Calculated properties

Al5P3As2 (space group C2); GFN1-xTB (tight binding); bulk modulus: 69 GPa
AgBr₃ (space group R3̄m); PET-OMat-S (machine-learned potential); bulk modulus: 22 GPa
Ti4PbSiC2 (space group P-6m2); PBEsol; bulk modulus: 154 GPa
Sc2Rh4CdAl (space group P4/mmm); r2SCAN; bulk modulus: 166 GPa